Computed values

crystal & case & method & remark & result \\
\hline
amorphous Hf2Si2O5N2 & reaction Si-O + H2 → Si-H + H-O of one molecule with one Si-O bond, at one 1.63 Å bond picked as typical, with the attacked Si bonded to 1 O and 3 N, and the leaving O to 2 Si at an angle of 132° to the bond, in the product & r2SCAN+rVV10 & a learned potential made the glass; the attacked bond doesn't fully break & distance of the departing oxygen atom from the attacked silicon atom 1.83 Å; Si–H distance (attacked atom to the molecule's attacking atom) 1.49 Å; distance between the molecule's attacking and transferred hydrogen atoms 2.98 Å; O(leaving)–H(transferred) distance 1.02 Å \\
amorphous CaMgSi2O6 & reaction Si-O + NH3 → Si-NH2 + H-O of one molecule with one Si-O bond, at one 1.6 Å bond picked as typical, with the attacked Si bonded to 4 O, and the leaving O to 1 Si, 1 Mg and 1 Ca at angles of 118° and 144° to the bond, in the product & r2SCAN+rVV10 & a learned potential made the glass; other bonds change too & distance of the departing oxygen atom from the attacked silicon atom 3.18 Å; Si(attacked)–N(molecule) distance 1.74 Å; distance d(N–H) between the molecule's N and the H being transferred 2.51 Å; O(leaving)–H(transferred) distance 0.97 Å \\
Si$_{27}$C$_{18}$O$_{45}$H$_{54}$ model of porous organosilicate glass (SiCOH) with two methyls for every three silicon atoms & reaction Si-O + H2S → Si-SH + H-O of one molecule with one Si-O bond, one 1.63 Å bond in a 144° Si–O–Si bridge, selected for low TS energy, attack at the Si center bearing 3 O and 1 C, leaving O shared by 2 Si, evaluated with the still intact molecule next to the bond & r2SCAN+rVV10 & the glass is a bond-switching model & distance of the departing oxygen atom from the attacked silicon atom 1.64 Å; Si(attacked)–S(molecule) distance 4.24 Å; distance d(S–H) between the molecule's S and the H being transferred 1.34 Å; O(leaving)–H(transferred) distance 3.81 Å \\
amorphous TiSi2O6 & reaction Si-O + NH3 → Si-NH2 + H-O of one molecule with one Si-O bond, at one 1.63 Å bond picked as typical, with the attacked Si bonded to 4 O, and the leaving O to 2 Si at an angle of 126° to the bond, in the product & r2SCAN+rVV10 & a learned potential made the glass; other bonds change too & distance of the departing oxygen atom from the attacked silicon atom 2.61 Å; Si(attacked)–N(molecule) distance 1.76 Å; distance d(N–H) between the molecule's N and the H being transferred 3.34 Å; O(leaving)–H(transferred) distance 0.97 Å \\